hexagonal dihafnium sulfide (10-10)/monoclinic boron carbide (010) Schottky contact by r2SCAN+rVV10 with HSE06 band edges (remark: this method failed a lab check: a barrier's change between two metals on one substrate) => E_c − E_F at the interface 2.17 eV, E_F − E_v at the interface 1.61 eV
orthorhombic ZnSiN2 by DFT-HSE06 => electron complexity factor (HSE06) 1, m_e* (HSE06, lightest direction) 0.34 m_e, effective mass m* of electrons along the axis of largest mass from the HSE06 hybrid functional 0.39 m_e, minimum vertical separation between the two lowest conduction bands near the CBM (HSE06) 1.9 eV, assured electron complexity factor (HSE06) 1, assured conduction-band density of states effective mass at the HSE06 level 0.35 m_e
tetragonal indium(001) on top of hexagonal molybdenum phosphide (10-10), coincidence cell 4 by r2SCAN+rVV10 => interfacial work of separation 1.35 J m-2, shortest nearest-neighbour distance across the interface 2.68 Å, work function difference (film minus the substrate) -1.51 eV
ErSb on BeTe(110) by DFT-r2SCAN => specific interfacial energy -0.0479 J m-2
cubic chromium nitride (100) on top of cubic magnesium oxide (100) by r2SCAN+rVV10 => interfacial work of separation 2.98 J m-2, shortest nearest-neighbour distance across the interface 2.11 Å, interface dipole (ID) 1.90 eV
cubic Co2FeAl(100) on top of cubic NdZn(100) by r2SCAN+rVV10 => interfacial work of separation 3.73 J m-2, shortest nearest-neighbour distance across the interface 2.36 Å, work function difference (film minus the substrate) 0.0336 eV
indium oxychloride/MoSTe bilayer by HSE06 with r2SCAN's spin-orbit shift => theoretical band gap E_g of the bottom layer 1.49 eV, theoretical band gap E_g of the top layer 4.25 eV
P4/mmm BaNb4O6(001) on Pm-3m HoTl(100) by r2SCAN+rVV10 => interfacial work of separation 3.02 J m-2, shortest nearest-neighbour distance across the interface 2.31 Å, work function difference (film minus the substrate) -0.384 eV
In0.0625Al0.875Ga0.0625N/Al0.6875Ga0.3125N on AlN(0001) by HSE06 + spin-orbit coupling (remark: this method failed a lab check: barrier for holes) => valence band offset of the first layer with respect to the second layer -0.0492 eV
cubic cadmium sulfide (100) on rhombohedral copper gallium oxide (01-12) by r2SCAN+rVV10 with HSE06 band edges => valence band offset of the film with respect to the substrate -0.592 eV, conduction band offset of the film with respect to the substrate -0.923 eV
tetragonal indium(101) on top of cubic LuIr2(111), coincidence cell 3 by r2SCAN+rVV10 => interfacial work of separation 2.50 J m-2, shortest nearest-neighbour distance across the interface 2.66 Å, work function difference (film minus the substrate) -1.55 eV
Bi2Ti2O7 in Fd-3m by DFT-r2SCAN => bulk modulus B_0 190 GPa
tetragonal calcium hydride bromide (001) on top of cubic TiPtSn(100) by r2SCAN+rVV10 => interfacial work of separation 0.356 J m-2, shortest nearest-neighbour distance across the interface 2.80 Å, interface dipole (ID) -0.585 eV
Zr3N2 in No. 167 by DFT-r2SCAN => shear modulus of elasticity 122 GPa, Young's modulus 306 GPa
lanthanum oxybromide (001)–niobium(110) interface by r2SCAN+rVV10 (remark: this method failed a lab check: a work of adhesion's change between two substrates) => interfacial work of separation 0.570 J m-2, adhesion work (no more than twice the surface energy of the metal) 0.570 J m-2, equilibrium contact angle 140 degrees
Ba6SbP3 in P21/m by r2SCAN+rVV10 => ρ 4.34 g/cm^3, energy relative to competing phases 17 meV/atom, cohesive energy E_c 3.93 eV atom⁻¹
amorphous Al0.6Hf0.4O1.03N0.44 on 4H-SiC by dielectric-dependent PBE0 (remark: a learned potential made the glass) => theoretical E_g of the dielectric 5.03 eV
cubic CuAu3(110) on top of cubic polonium dioxide (110) by r2SCAN+rVV10 (remark: this method failed a lab check: work of separation) => interfacial work of separation 1.23 J m-2
trigonal tantalum hemicarbide (0001) on top of cubic yttrium monoselenide (100) by r2SCAN+rVV10 => interfacial work of separation 2.22 J m-2, shortest nearest-neighbour distance across the interface 2.77 Å, work function difference (film minus the substrate) 2.30 eV
Fm-3m ZrN(100) on Fm-3m LiI(100) by r2SCAN+rVV10 => shortest nearest-neighbour distance across the interface 2.02 Å, interface dipole (ID) -0.0994 eV
Rb2LaNb2O7Cl in P4/mmm by DFT-r2SCAN => ρ 4.69 g/cm^3, energy relative to competing phases 19 meV/atom, cohesive energy E_c 5.99 eV atom⁻¹
vanadium disilicide on germanium(100) by r2SCAN with HSE06 band edges => E_c − E_F at the interface 0.566 eV, E_F − E_v at the interface 0.0865 eV
hafnium nitride iodide/indium monoselenide bilayer by r2SCAN+rVV10 with HSE06 band edges => conduction band offset of the top layer with respect to the bottom layer 0.179 eV
trigonal calcium magnesium nitride (0001) on top of rhombohedral alumina(0001) by r2SCAN+rVV10 => interfacial work of separation 2.14 J m-2, shortest nearest-neighbour distance across the interface 1.84 Å, interface dipole (ID) 0.796 eV